Simulation summary

α-PbO2 phase of TiO2 with 6 germanium in place of titanium per 8 formula units, one quasi-random cell, stress-free, space group Pc by r2SCAN+rVV10 (remark: not checked against measurements; the α-PbO2-type cell's phonons weren't tested) => mean bond length of Ge 1.895 Å, effective coordination number of Ge 5.9, mean bond length of Ti 1.933 Å, effective coordination number of Ti 5.6